r2SCAN+rVV10 run on NiAl(110) on SrHfO3(001) (orthorhombic perovskite structure) finished: interlayer distance at the interface = 2.05 angstrom
r2SCAN+rVV10 run on Ir(111) on a Sr-terminated SrSnO3(010) substrate finished: interlayer distance at the interface = 2.47 angstrom
r2SCAN+rVV10 run on Sb(0001) on a baddeleyite-structured ZrO2(111) substrate finished: interlayer distance at the interface = 2.56 angstrom
r2SCAN+rVV10 run on Mo(110) on SrO(110) (rock salt structure) finished: interlayer distance at the interface = 2.10 angstrom
r2SCAN+rVV10 run on Cu(111) on a Mg-terminated KMgF3(001) substrate finished: interlayer distance at the interface = 2.69 angstrom
r2SCAN+rVV10 run on Pt(001) on a BaWO4(001) substrate finished: interlayer distance at the interface = 2.28 angstrom
r2SCAN+rVV10 run on Pd(001) on a LaAlO3(11−20) substrate finished: interlayer distance at the interface = 1.74 angstrom
r2SCAN+rVV10 run on Rh(111) on a Li-terminated LiAlO2(101) substrate finished: interlayer distance at the interface = 1.89 angstrom
r2SCAN+rVV10 run on Au(001) on a baddeleyite-structured HfO2(111) substrate finished: interlayer distance at the interface = 2.03 angstrom
r2SCAN+rVV10 run on Co(0001) on a ZnO(10−10) substrate finished: interlayer distance at the interface = 1.99 angstrom
r2SCAN+rVV10 run on Sb(0001) on an anatase-structured TiO2(001) substrate finished: interlayer distance at the interface = 2.69 angstrom
r2SCAN+rVV10 run on Ti(0001) on LaOBr(001) (matlockite structure) finished: interlayer distance at the interface = 2.19 angstrom
r2SCAN+rVV10 run on Ag(111) on LaScO3(100) (orthorhombic perovskite structure) finished: interlayer distance at the interface = 2.23 angstrom
r2SCAN+rVV10 run on Co(0001) on a MgAl2O4(001) substrate finished: interlayer distance at the interface = 2.28 angstrom
r2SCAN+rVV10 run on Rh(001) on Ga2O3(010) (β-gallia structure) finished: interlayer distance at the interface = 1.52 angstrom
r2SCAN+rVV10 run on Ru(0001) on AlF3(01−12) (rhombohedral trifluoride structure) finished: interlayer distance at the interface = 2.09 angstrom
r2SCAN+rVV10 run on Co(0001) on a SrO(001) substrate finished: interlayer distance at the interface = 2.53 angstrom
r2SCAN+rVV10 run on Cu(111) on a polar orthorhombic hafnia-structured HfO2(110) substrate finished: interlayer distance at the interface = 2.06 angstrom
r2SCAN+rVV10 run on Co(0001) on LiTaO3(11−20) (lithium niobate structure) finished: interlayer distance at the interface = 1.51 angstrom
r2SCAN+rVV10 run on Pt(111) on In2O3(110) (bixbyite structure) finished: interlayer distance at the interface = 2.00 angstrom
r2SCAN+rVV10 run on Ni(111) on a β-gallia-structured Ga2O3(100) substrate finished: interlayer distance at the interface = 2.15 angstrom
r2SCAN+rVV10 run on Rh(111) on HfSiO4(101) (zircon structure) finished: interlayer distance at the interface = 2.24 angstrom
r2SCAN+rVV10 run on Rh(001) on a baddeleyite-structured HfO2(111) substrate finished: interlayer distance at the interface = 1.52 angstrom
r2SCAN+rVV10 run on Pt(111) on LiNbO3(11−20) (lithium niobate structure) finished: interlayer distance at the interface = 1.97 angstrom